DFT results

Nd₃CuSi₃ in Imm2 by PBEsol => density 6.32 g/cm^3, formation energy with respect to competing phases 24 meV per atom, density of states at the Fermi level 0.96 per eV per atom
ZnS in P6222 by AMSET without the carriers' screening of phonons (r2SCAN's bands fitted to HSE06's, with spin-orbit coupling) => electron mobility at 600 K (AMSET) 74 cm2/V·s, maximum n-type power factor at 600 K (AMSET) 3.6 μW/(cm K²), n-type Seebeck coefficient S (10¹⁹ cm⁻³, 600 K, AMSET) -180 μV/K, maximum n-type thermoelectric figure of merit at 600 K for an assumed κ_L 0.18, electron mobility μ_e at 600 K along the second-highest-mobility axis (AMSET) 75 cm2/V·s, inverse electron lifetime due to polar phonons in the impurity-free crystal at 600 K 119.7 per ps
Ti₃Mo₃B₄ in Amm2, (122)-oriented surface by r²SCAN => E_surf 3.01 J/m2
Fe₅(PO₄)₄ in P-1 by PBEsol+U, on the structure from r2SCAN+U => electronic contribution to the dielectric constant 3.82